Computed values

| Crystal | Space group | System | Functional | Remark | Heat of formation [eV/atom] |
|---|---|---|---|---|---|
| orthorhombic hafnium zirconium tin oxide (HfZr2SnO8) | No. 21 | - | PBE | - | -2.93 |
| orthorhombic CoNi7Al8 intermetallic | No. 47 | - | PBEsol | doubtful: it includes the strain energy of another functional's geometry | -0.64 |
| trigonal scandium indium oxide (ScIn3O6) | No. 164 | - | LDA | doubtful: it includes the strain energy of another functional's geometry | -2.20 |
| monoclinic platinum palladium ruthenium silicide (Pt2PdRuSi4) | No. 6 | - | SCAN | doubtful: it includes the strain energy of another functional's geometry | -0.77 |
| Li4H3O3Br | P21/m | - | PW91 | - | -1.71 |
| In4Sb3P | P-43m | - | r2SCAN+D3(BJ) | - | -0.21 |
| tetragonal scandium gallium yttrium nitride (Sc2Ga2YN5) | No. 119 | - | SevenNet-l3i5 (machine-learned potential) | - | -1.10 |
| hexagonal ThIrZn intermetallic | No. 189 | - | r2SCAN | - | -0.80 |
| CaSrTi2O6 | Amm2 | - | PBE | - | -3.12 |
| monoclinic platinum magnesium cobalt oxide (Pt2MgCoO4) | No. 10 | - | PBEsol | - | -1.24 |
| hexagonal LiNa2SbO4 | No. 187 | - | revPBE | - | -1.16 |
| rhombohedral ordered In0.8Al0.2P | No. 160 | - | PBE | - | -0.29 |
| orthorhombic TiV intermetallic | No. 65 | - | SevenNet-l3i5 (machine-learned potential) | - | 0.09 |
| tetragonal vanadium niobium oxide (VNbO4) | No. 119 | - | PBEsol | - | -2.56 |
| tetragonal europium palladium arsenide (EuPd2As2) | No. 123 | - | PBE | - | -0.78 |
| tetragonal zirconium ruthenium cobalt silicide (ZrRuCoSi2) | No. 119 | - | PET-OMat-S (machine-learned potential) | - | -0.77 |
| tetragonal strontium nickel manganese arsenide (SrNiMnAs2) | No. 119 | - | SevenNet-0 (machine-learned potential) | - | -0.63 |
| ordered Sn0.5Ge0.5Sb2Se2Te2 | - | sheet | PET-OMat-S (machine-learned potential) | - | -0.18 |
| CdZnSi2O6 | R3 | - | PW91 | doubtful: it includes the strain energy of another functional's geometry | -2.03 |
| tetragonal lead zirconium titanium oxide (Pb3ZrTi2O9) | No. 123 | - | MACE-MPA-0 (machine-learned potential) | - | -2.45 |
| SnZr2MoS8 | P3m1 | - | LDA | - | -1.21 |
| tetragonal titanium tantalum nitride (TiTaN2) | No. 123 | - | PET-OMAD-S (machine-learned potential) | - | -1.55 |
| orthorhombic ordered In0.5Ga0.5As0.5Sb0.5 | No. 25 | - | MS2 | doubtful: it includes the strain energy of another functional's geometry | -0.15 |
| GaGe | P63/mmc | - | PBE | - | 0.17 |